Compound, Space group, System, Theory, Remark, Result
reaction Ir(acac)3* → Ir(CH3C(O)CC(CH3)O)(acac)2* + H* on Ir(111) precovered with 23.6 B per nm², -, "1.61 nm² cell, acac: acetylacetonate", RPBE//rev-vdW-DF2, the search may have missed a lower arrangement of the layer; the clean surface's cell may differ in width, "energy of the transition state less that on the clean surface, both relative to the gas -0.84 eV"
θ-TaN, P-6m2, Cr on Ta's site, r2SCAN, not checked against measurements, relaxation volume -4.7 Å³; slope of the formation energy with tensile biaxial strain in the (001) plane 132 meV/%; slope of the formation energy with tensile strain under uniaxial stress along [100] 47 meV/%
clean Si0.25Ge0.75(001)-2×1, -, "band of the twist of SiH2 bonded to two Si (mixed with the wag of SiH2 bonded to two Si; rock of SiH3 bonded to Si; one mode per cell) at the reacting site after the step Si2H6(g) → Si2H5* + H* (at the two atoms of one dimer (bare Si and bare Si)), cell area 2.5 nm²", rev-vdW-DF2, not checked against measurements; the product may have lower forms, "infrared intensity (per cell, field normal to the surface) 2.1 km/mol"
Si segregated at the Σ7 (21-30)[0001] symmetric tilt grain boundary in hcp Ru, -, 1 solute atom per 0.61 nm², PBEsol, only its sign in r2SCAN was checked against measurements; the host has moments that may be an artifact, Rice-Wang change in the work of separation per solute atom (negative if embrittling) (solute at its most stable site on either fracture surface) -0.65 eV
free-standing (100) slab of antipolar orthorhombic (Pbca) ZrO2 with 6 cation layers, -, "orientation given for a 10.1 × 5.3 × 5.1 Å bulk cell, 1 × 2 nitrogen atoms replacing 1 × 3 oxygen atoms per 27 Å² cell on each face", r2SCAN+rVV10, not checked against measurements; the k-mesh can miss a band edge, ionisation energy (mean of both faces) 5.33 eV; electron affinity (mean of both faces) 2.63 eV; calculated band gap (counting any surface states) 2.7 eV
diamond cubic Si, Fd-3m, "C on Si's site next to interstitial C, charge -1, spin 1/2, about C2v symmetry, nucleus: Si with 1 C at 1.89 Å and 3 Si at 2.35 to 2.42 Å, 1.89 Å from the atom with the most spin, mean of 2 alike", HSE06, -, net spin on the atom (in its Voronoi cell) 0.008 electrons; net s spin on the atom (in its PAW sphere) -0.004 electrons; net p spin on the atom (in its PAW sphere) -0.012 electrons; net d spin on the atom (in its PAW sphere) 0.011 electrons
"NH2/NH3-terminated AlN(0001), with NH2 on 3/4 and NH3 on 1/4 of the topmost Al atoms", -, "reaction N-H* + HfCp(OMe)3 → N-Hf(OMe)3* + CpH (HfCp(OMe)3 = (cyclopentadienyl)trimethoxohafnium), 10 Pa gas pressure, 1.00 nm² cell", transition-state theory on optB88-vdW//r2SCAN+rVV10, r2SCAN+rVV10 missed its lab check on sticking probabilities; a lower path may exist; the polar slab has an unscreened field; with estimated vibrations, log10 of the rate constant of the reaction from the adsorbed state in s⁻¹ (250 °C) -4.8
an isolated pair of neutral Cr and Bi atoms, -, "lowest electronic state found, spin-unrestricted", scalar-relativistic Hartree-Fock, unlike r2SCAN's, net number of unpaired spins (1.1 Å apart) 3; net number of unpaired spins (1.2 Å apart) 5
CaF2(111) surface, -, "ligand transfer F* + Si(CH3)4 → CH3* + SiF(CH3)3, which hands CH3 to a top Ca atom (originally bonded to 7 F), 1.52 nm² surface cell", HSE06-D3(BJ)//r2SCAN+rVV10, r2SCAN+rVV10 missed its lab check on barriers; a lower path may exist, "activation barrier (from the adsorbed state) 2.56 eV; transition-state energy (relative to the separated reactants) 2.09 eV; reverse barrier (from the adsorbed products) 1.15 eV; overall barrier (largest rise from any state to a later one, desorption included) 2.56 eV"
gas-phase ion-pair formation e⁻ + SiH2(OEt) → SiH(OEt)⁺ + H⁻ + e⁻, -, -, CCSD(T)//ωB97X-D3(BJ), not checked against measurements, thermochemical threshold energy at 0 K 9.91 eV
a-In–Ga–Zn–O with cation ratio In:Ga:Zn = 3:2:1, -, "In atom (neighbours O at 2.00, 2.12, 2.16 and 2.19 Å; nearest metal Ga at 2.83 Å; 1.94 Å from the defect) at an O vacancy (charge +1; the missing O was bonded to 3 In and 1 Ga; nearest metals Ga at 1.5 Å, In at 1.9 Å, In at 2.3 Å, In at 2.9 Å and Ga at 3.7 Å)", HSE06 on r2SCAN geometries, not checked against measurements; a learned potential made the glass; this method's Ga and In couplings were 30 to 70% too small in two measured radicals; the isotropic part lacks core polarization; this form is never the stable one in HSE06, isotropic ¹¹⁵In hyperfine coupling 850 MHz; principal ¹¹⁵In hyperfine value (smallest in size) 786 MHz; principal ¹¹⁵In hyperfine value (middle in size) 790 MHz; principal ¹¹⁵In hyperfine value (largest in size) 975 MHz
inner-sphere complexation of [Co(H2O)6]²⁺ with F⁻ in water to give [CoF(H2O)5]⁺ and H2O, -, -, LC-ωPBE-D3(BJ)/SMD//B3LYP-D4 with no outer waters, the same calculation in ωB97M-V/SMD missed its lab check; the method's mean absolute error on like measurements is 8.8 log units, log10 of the binding constant at 25 °C 12.8
low quartz (silicon(IV) oxide), -, "As substituting for O (As_{O}), total magnetization (μB): 1 for q = 0, 0 for q = -1", r2SCAN, "a lower state was found; such barriers missed their lab check, and real ones can be far lower", classical capture barrier from the configuration-coordinate curves (electron capture at charge 0) 0.54 eV; Marcus capture barrier (electron capture at charge 0) 0.50 eV
elementary step CCCCC* → CCC* + C2* on NiAl(110) with mixed Al/Ni termination, -, -, r2SCAN+rVV10//rev-vdW-DF2, not checked against measurements, reaction energy (each species adsorbed separately) 0.07 eV
amorphous Al2O3 surface with an OH density of 7.2 nm⁻², -, "reaction O-H* + MoCl5 → O-MoCl4* + HCl at a full inhibitor layer of phenol (bound by phenol + OH* → C6H5O* + H2O; 3.6 per nm²), 1.11 nm² supercell", rev-vdW-DF2//r2SCAN+rVV10, not checked against measurements; one patch of a glass that a learned potential made; the slab has a lower form, reaction energy (from the separated reactants to the adsorbed products) 1.51 eV; reaction energy (from the separated reactants to the separated products) 0.00 eV
P-4m2 phase of Si3Ge with gallium substituted for 2.08% of its germanium atoms (2.5×10²⁰ dopants per cm³), -, "non-SOC calculation, ordered alloy host at its undoped r2SCAN lattice constants, periodic neutral impurity array", TASK on r2SCAN geometries, the same calculation in HSE06 missed its lab check, optical effective mass of the holes 0.291 m_e; unscreened plasma energy 1.09 eV
Ti substituting for Si at the metastable form of the coincidence interface of C54 TiSi2(001) with N-terminated wurtzite AlN(000-1), -, "one antisite atom per 0.79 nm², matched at 4:9 surface cells, rotated by 0.1°, AlN strained by 2.5% and 1.9%, with a the shortest axis and c the longest", r2SCAN, "not checked against measurements; an idealized interface, with no sites tried inside the AlN; the clean interface may be only metastable; the fracture surfaces are metastable; the conductor would break within itself first; includes a transfer of charge that parted faces wouldn't have", free-surface segregation energy from a substitutional site in bulk TiSi2 (negative if bound) (antisite atom on the AlN fracture surface) -5.33 eV
[BiF5]²⁻(aq), -, "square pyramidal, singlet", ωB97M-V/SMD//B3LYP-D4 with 12 explicit outer waters, -, total intrinsic atomic orbital charge on the outer waters -0.58 e
"Ag/1T-ZrS2 monolayer with one upper-face S monovacancy (one Ag atom, no substrate)", -, -, rev-vdW-DF2 on r2SCAN+rVV10 geometries, not checked against measurements, barrier to pass through the sheet from where it lands (from above) 2.75 eV; barrier to pass through the sheet from where it lands (from below) 1.41 eV
Ti(HCl)(NH2)Cl3 on the N/Ti-terminated (100) surface of TiN, -, -, rev-vdW-DF2, -, Ti-N bond length within the adsorbate 2.07 Å; N-H bond length within the adsorbate 1.02 Å
conversion of surface-bound CH3CH2OH and N(CH3)2 into surface-bound HN(CH3)2 and CH3CH2O on Mo(110), -, -, harmonic transition-state theory on r2SCAN+rVV10//rev-vdW-DF2, the same calculation in rev-vdW-DF2 missed its lab check on barriers, "log10 of the forward rate constant in s⁻¹ (200 °C, per site at unit coverages) 7.6; log10 of the forward rate constant in s⁻¹ (300 °C, per site at unit coverages) 8.5; log10 of the forward rate constant in s⁻¹ (400 °C, per site at unit coverages) 9.1; log10 of the backward rate constant in s⁻¹ (300 °C, per site at unit coverages) 1.2"
4-atom Ta nucleus on a W(110) substrate, -, "most stable structure located, not reacted with the substrate", r2SCAN+rVV10, this method missed its lab check, binding energy per atom against isolated adatoms (positive if bound) 0.53 eV; energy to detach one atom as an isolated adatom 0.85 eV; energy per atom relative to the bulk metal 0.39 eV; binding energy per atom against free atoms (positive if bound) 7.92 eV; energy to split into adsorbed clusters of 2 and 2 atoms 1.26 eV
gas-phase ion-pair formation e⁻ + HfCl3(OtBu) → HfCl3⁻ + OtBu⁺ (rearranged) + e⁻, -, -, r2SCAN-D4//ωB97X-D3(BJ), not checked against measurements, thermochemical threshold energy at 0 K 10.19 eV
"lone indium atom on a free-standing one-layer 1T-ZrS2 membrane with two S vacancies, one in each face and as near each other as possible", -, -, rev-vdW-DF2 on r2SCAN+rVV10 geometries, not checked against measurements; the empty opening is metastable; assumes that the spin changes freely, barrier to pass through the sheet from where it lands 1.35 eV